Compound	Case	Theory	Remark	¹⁴N Fermi contact hyperfine constant [MHz]	Dipolar hyperfine coupling T of ¹⁴N (A∥ = A_iso + 2T) [MHz]
beta-silicon nitride	Ge dopant on a N site, charge +2, spin 1/2, on the N site with 3 Si at a mean 1.73 Å, about C1 symmetry, nucleus: N with 3 Si at 1.68 to 1.75 Å, 3.24 Å from the atom with the most spin	r2SCAN on HSE06 geometries	this charge is never the stable one; in a test radical the isotropic part was over 25% off the all-electron value	7.02	2.51